Simulation summary

HSE run on C_i near the interface of nitrided SiO2 with polar-face 4H-SiC, 0.6 Å into the amorphous SiO2 from interface 2, the C face, (000-1), of 4H-SiC against nitrided SiO2, bonded to 1 C + 1 O at charge +2, bonded to 1 C + 1 O + 1 Si at charge -2 (remark: one site in one model; a metastable level; includes a wider rearrangement of the stack; this method missed its lab check) finished: +2/+1 CTL referenced to the 4H-SiC VBM = 0.59 eV, +2/+1 transition level below the CBM of 4H-SiC = 2.54 eV, thermodynamic transition level ε(+2/+1) relative to the valence band maximum of amorphous SiO2 = 2.87 eV, Ec − E(+2/+1), amorphous SiO2 = 4.61 eV